When Ba2Sr2Cd4Si3Ge (space group No. 107) (keeping the Ba2Sr2Mg4Si3Ge lattice) is calculated with GAM, the density of states within about 0.4 eV of the Fermi level is 0.207 states/eV per atom.
We ran DFT-LDA on NiSn2 (space group No. 225) (remark: doubtful) and found that its density of states within about 0.4 eV of the Fermi level is 0.358 states/eV per atom.